KNaTeO4 (P21/m)
functional: r2SCAN meta-GGA
nearest-neighbour Te–O distance: 1.81 Å
nearest-neighbour Na–O distance: 2.34 Å
nearest-neighbour K–O distance: 2.62 Å

Zr6Co2Rh (Immm)
functional: r2SCAN meta-GGA
nearest-neighbour Zr–Co distance: 2.44 Å
nearest-neighbour Zr–Rh distance: 2.71 Å